Calculated properties

When BiPdSe (P213) is calculated with r²SCAN, the temperature coefficient of resistivity at room temperature is 0.35 % per K, the 77 K resistivity is 9.3 μΩ·cm, the resistivity of a 8 nm nanowire along the most favorable of the three axes at room temperature is 97 μΩ·cm, the current-weighted carrier mean free path ℓ (300 K) is 7.9 nm, the Drude relaxation time at room temperature is 12 fs and the electronic thermal conductivity from the Wiedemann–Franz law at room temperature is 15 W/mK.